Simulation summary

film of indium oxide (100) [Ia$\bar{3}$] on germanium dioxide (10$\bar{1}$1) [P3$_1$21] by r2SCAN+rVV10 => shortest nearest-neighbor distance across the interface 1.70 Å
strontium fluoride (110) [Fm$\bar{3}$m] deposited on CaNb$_2$O$_4$(100) [Pbcm] by r2SCAN+rVV10 with HSE06 band edges => hole barrier from SrF$_2$ into CaNb$_2$O$_4$ -6.33 eV, electron barrier from CaNb$_2$O$_4$ into SrF$_2$ 0.651 eV
zinc selenide (111)B [F$\bar{4}$3m] deposited on lanthanum oxide (0001) [P$\bar{3}$m1], coincidence cell 2 by r2SCAN+rVV10 with HSE06 band edges => hole barrier from ZnSe into La$_2$O$_3$ 0.988 eV, electron barrier from La$_2$O$_3$ into ZnSe -1.94 eV
film of cadmium bromide (0001) [P6$_3$mc] [4H polytype] on manganese telluride (0001) [P6$_3$/mmc], coincidence cell 2 by r2SCAN+rVV10 => interfacial work of separation 0.144 J m⁻², shortest nearest-neighbor distance across the interface 4.11 Å, dipole potential step across the interface 0.00242 eV
platinum(110) [Fm$\bar{3}$m]/dysprosium oxytelluride (103) [I4/mmm] by r2SCAN+rVV10 with HSE06 band edges (remark: this method failed a lab check: a barrier's change between two metals on one substrate; 4f levels left out) => n-type Schottky barrier 0.764 eV, p-type Schottky barrier 0.903 eV
P63/mmc Co(0001) on F-43m AlSb(111)A, fit 3 by r2SCAN+rVV10 => shortest nearest-neighbor distance across the interface 2.42 Å, dipole potential step across the interface 1.21 eV
sodium fluoride (100) [Fm$\bar{3}$m] deposited on RbPrSe$_2$(0001) [R$\bar{3}$m], coincidence cell 3 by r2SCAN+rVV10 with HSE06 band edges (remark: 4f levels left out) => hole barrier from NaF into RbPrSe$_2$ -5.71 eV, electron barrier from RbPrSe$_2$ into NaF 0.612 eV
zinc telluride (100) [F$\bar{4}$3m] deposited on Cu$_2$CdSiTe$_4$(001) [I$\bar{4}$2m] by r2SCAN+rVV10 with HSE06 band edges => hole barrier from ZnTe into Cu$_2$CdSiTe$_4$ 0.335 eV, electron barrier from Cu$_2$CdSiTe$_4$ into ZnTe 1.23 eV